Cd<sub>3</sub>ZnSeTe<sub>3</sub> in #25 by r2SCAN meta-GGA => enthalpy of formation -0.6 eV per atom
HfTiMoAu in P4mm by r2SCAN meta-GGA => enthalpy of formation -0.4 eV per atom
CuHg<sub>2</sub>GaSe<sub>4</sub> in #82 by GGA-PBEsol => average volume per atom 25 Å^3/atom
Ta<sub>3</sub>Mo<sub>5</sub> in #69 by PET-MAD-S 1.6 (machine-learned potential) => lowest zone-center optical phonon frequency (negative if imaginary) 113.1 cm^-1
Ba<sub>4</sub>AgAu<sub>3</sub>Sb<sub>4</sub> in #5 by r²SCAN+SOC (remark: doubtful: it includes the strain energy of another functional's geometry) => enthalpy of formation -1.0 eV per atom
NaGa<sub>4</sub> in #139 by HSE06 hybrid DFT => calculated E<sub>g</sub> 0.0 eV
Ga3AlPAs3 in Pmm2, -0.75% uniaxial strain along [010] by r2SCAN meta-GGA => static dielectric constant ε<sub>0</sub> 12
MoAu<sub>3</sub> in #194 by PET-OMat-S (machine-learned potential) => single-crystal elastic constant C44 52.04 GPa, VRH Poisson's ratio 0.390, longitudinal wave velocity of the polycrystalline aggregate 3.521 km s⁻¹, polycrystalline shear wave velocity 1.496 km s⁻¹, Debye temperature from elastic constants 194.2 K
Ga<sub>4</sub>NP<sub>2</sub>Sb in #115 by TM => average volume per atom 19 Å^3/atom
Ru<sub>3</sub>Al<sub>5</sub> in #38 by GGA-PBEsol => bulk resistivity at room temperature 97 μΩ·cm
B<sub>7</sub>P<sub>2</sub>Bi<sub>3</sub>Sb<sub>2</sub> in #160 by GAM => average volume per atom 17 Å^3/atom
MgLuCu2 in Fm-3m by HSE06 hybrid DFT (remark: without LO-TO splitting) => ω<sub>max</sub>(Γ) 229 cm^-1
Sr<sub>4</sub>AgAu<sub>3</sub>P<sub>2</sub>Sb<sub>2</sub> in #44 by PET-OMAD-S (machine-learned potential) => polycrystalline shear wave velocity 2.119 km s⁻¹, Debye temperature from elastic constants 239.6 K
Pb₂HfNbO₆ in R3m by SevenNet-l3i5 (machine-learned potential) => enthalpy of formation -2.2 eV per atom
Lu2S2BrI in Pmm2 by SG4 (remark: doubtful: it includes the strain energy of another functional's geometry) => enthalpy of formation -1.9 eV per atom
MoSnS<sub>4</sub> in #82 by PET-MAD-S 1.6+D3(BJ) (machine-learned potential) => average volume per atom 27 Å^3/atom
ordered W<sub>0.75</sub>Mo<sub>0.25</sub> in #123 by HSE06 hybrid DFT => D(E) averaged from about 0.2 eV below to about 0.2 eV above E<sub>F</sub> 0.346 states/eV per atom, mean carrier speed at the Fermi energy 7.132 10⁵ m/s
ordered CdAs<sub>1.5</sub>P<sub>0.5</sub> in #5 by r2SCAN meta-GGA => maximum zone-centre vibrational frequency of the computational cell 363.6 cm^-1, CdAs<sub>2</sub>–CdP<sub>2</sub> mixing energy (I4122 endmembers as reference) 11.75 meV per atom
Co<sub>3</sub>In<sub>2</sub>Ge in #65 by r2SCAN meta-GGA (remark: without LO-TO splitting) => ω<sub>max</sub>(Γ) 291 cm^-1
TiPdSi in #189 by GGA-PBEsol => enthalpy of formation -0.9 eV per atom
Sn<sub>2</sub>Ge<sub>2</sub>SeS<sub>2</sub>Te in #6 by r²SCAN+rVV10 => mean interatomic distance between selenium and its 3 nearest neighbouring atoms 2.648 Å, mean interatomic distance between sulfur and its 3 nearest neighbouring atoms 2.547 Å
Zr<sub>2</sub>CuSn in #123 by HSE06 hybrid DFT => single-crystal elastic constant C13 97.98 GPa, single-crystal elastic constant C33 154.2 GPa, single-crystal elastic constant C44 83.57 GPa, VRH Poisson's ratio 0.339, longitudinal wave velocity of the polycrystalline aggregate 4.612 km s⁻¹, polycrystalline shear wave velocity 2.274 km s⁻¹
NiAuSn<sub>2</sub> in #164 by GGA-PBEsol => bulk resistivity at room temperature 11 μΩ·cm
Ti<sub>6</sub>PtSn<sub>2</sub> in #189 by r²SCAN+SOC => enthalpy of formation -0.5 eV per atom